{"compound": "trigonal S3SeWZr", "space_group": "P3m1, no. 156", "method": "PBEsol", "remark": "doubtful: it includes the strain energy of another functional's geometry", "formation energy [eV per atom]": -1.0}
{"compound": "orthorhombic CoCu7", "space_group": "Pmmm, no. 47", "method": "vdW-DF-C09", "remark": "doubtful: it includes the strain energy of another functional's geometry", "formation energy [eV per atom]": 0.1}
{"compound": "PbSiGe2", "space_group": "P-4m2", "method": "LAK", "formation energy [eV per atom]": 0.2}
{"compound": "monoclinic CaHfMn4Si4", "space_group": "C2/m, no. 12", "method": "PET-OMat-S (machine-learned potential)", "formation energy [eV per atom]": -0.5}
{"compound": "monoclinic Re3STe7W", "space_group": "Pm, no. 6", "method": "r2SCAN", "remark": "doubtful: it includes the strain energy of another functional's geometry", "formation energy [eV per atom]": -0.1}
{"compound": "rhombohedral NbO4Ti", "space_group": "R-3m, no. 166", "method": "PBE", "formation energy [eV per atom]": -2.6}
{"compound": "tetragonal LuN2Y", "space_group": "P4/mmm, no. 123", "method": "PBE", "formation energy [eV per atom]": -2.0}
{"compound": "monoclinic Ag5NiSn2", "space_group": "Pm, no. 6", "method": "PBE", "remark": "doubtful: it includes the strain energy of another functional's geometry", "formation energy [eV per atom]": 0.1}
{"compound": "trigonal Ge2Sc2Te5", "space_group": "P-3m1, no. 164", "method": "r2SCAN", "remark": "doubtful: it includes the strain energy of another functional's geometry", "formation energy [eV per atom]": -0.8}
{"compound": "Cs2MnO2", "space_group": "Ibam", "method": "PBE+U", "formation energy [eV per atom]": -1.6}
{"compound": "orthorhombic CsF6GaNi", "space_group": "Imma, no. 74", "method": "PBE+U", "formation energy [eV per atom]": -2.8}
{"compound": "cubic Ni3O4Zn", "space_group": "Pm-3n, no. 223", "method": "PBEsol", "remark": "doubtful: it includes the strain energy of another functional's geometry", "formation energy [eV per atom]": -1.0}
{"compound": "trigonal AgInNi", "space_group": "P3m1, no. 156", "method": "PBE", "remark": "doubtful: it includes the strain energy of another functional's geometry", "formation energy [eV per atom]": 0.1}
{"compound": "BaRh2Ge2", "space_group": "I4/mmm", "method": "PBEsol", "formation energy [eV per atom]": -0.8}
{"compound": "LaScSi2O7", "space_group": "C2", "method": "revTPSS", "remark": "doubtful: it includes the strain energy of another functional's geometry", "formation energy [eV per atom]": -3.2}
{"compound": "InSbSe3", "system": "freestanding sheet", "method": "RPBE", "remark": "doubtful: it includes the strain energy of another functional's geometry", "formation energy [eV per atom]": -0.3}